Computed values

With hybrid DFT (HSE06), we obtain for lithium oxalate (P2$_1$/c) a calculated band gap of 5.11 eV.
Calculations on beryllium metaphosphate (C2/c) with r2SCAN+rVV10 yield a formation energy of -2.50 eV/atom.